- Si, vanadium interstitial, charge +1, spin 2, about D2d symmetry, nucleus: Si with 4 Si at 2.35 to 2.36 Å, 5.95 Å from the atom with the most spin, mean of 8 alike: DD-PBE0 on HSE06 geometries (remark: the ground state is unsure; the isotropic part lacks core polarization) ²⁹Si isotropic hyperfine coupling constant -3.46 MHz, anisotropic part b of the silicon-29 hyperfine interaction (where A∥ = a + 2b) -0.19 MHz
- β-Si<sub>3</sub>N<sub>4</sub>, H<sub>i</sub>-B<sub>Si</sub> complex, charge -1, spin 1/2, about C1 symmetry, nucleus: Si with 4 N at 1.73 to 1.76 Å, 2.63 Å from the atom with the most spin: r2SCAN on HSE06 geometries (remark: this charge is never the stable one; the isotropic part lacks core polarization) ²⁹Si isotropic hyperfine coupling constant -3.37 MHz, anisotropic part b of the silicon-29 hyperfine interaction (where A∥ = a + 2b) -0.40 MHz
- alpha-quartz SiO<sub>2</sub> (space group No. 154), Ir<sub>i</sub> center, charge +1, spin 1, about C2 symmetry, nucleus: Si with 4 O at 1.60 to 1.63 Å, 3.4 Å from the atom with the most spin, mean of 2 alike: DD-PBE0 on HSE06 geometries (remark: the isotropic part lacks core polarization) ²⁹Si isotropic hyperfine coupling constant 1.19 MHz, anisotropic part b of the silicon-29 hyperfine interaction (where A∥ = a + 2b) -0.36 MHz
- 4H-SiC, W<sub>i</sub> center, 4H polytype, charge +3, spin 1/2, about Cs symmetry, nucleus: Si with 4 C at 1.77 to 2.04 Å and 1 W at 2.33 Å, 2.33 Å from the atom with the most spin, mean of 2 alike: hybrid DFT (HSE06) (remark: the isotropic part lacks core polarization) ²⁹Si isotropic hyperfine coupling constant 17.9 MHz, anisotropic part b of the silicon-29 hyperfine interaction (where A∥ = a + 2b) -1.75 MHz
- zincblende SiGe, Vac<sub>Ge</sub> center, an ordered alloy, charge -2, spin 1, about D2d symmetry, nucleus: Si with 4 Ge at 2.40 to 2.41 Å, 4.19 Å from the atom with the most spin, mean of 8 alike: hybrid DFT (HSE06) (remark: a lower, rearranged state exists; the state is in doubt; the isotropic part lacks core polarization) ²⁹Si isotropic hyperfine coupling constant -6.03 MHz, anisotropic part b of the silicon-29 hyperfine interaction (where A∥ = a + 2b) -1.18 MHz
- sinoite (Si<sub>2</sub>N<sub>2</sub>O), Vac<sub>N</sub>-O<sub>N</sub> complex, charge +1, spin 1/2, about C1 symmetry, nucleus: Si with 1 O at 1.62 Å and 3 N at 1.71 to 1.73 Å, 3.0 Å from the atom with the most spin: DD-PBE0 on HSE06 geometries (remark: this charge is never the stable one; the isotropic part lacks core polarization) ²⁹Si isotropic hyperfine coupling constant -19.1 MHz, anisotropic part b of the silicon-29 hyperfine interaction (where A∥ = a + 2b) -1.61 MHz